Calculated properties

| crystal | functional | remark | reaction enthalpy at 298 K [kJ/mol] |
|---|---|---|---|
| the gas-phase reaction W(OEt)5 → WH(OEt)4 + MeCHO | ωB97M(2)//PBE0-D3(BJ) | not checked against measurements | 181.1 |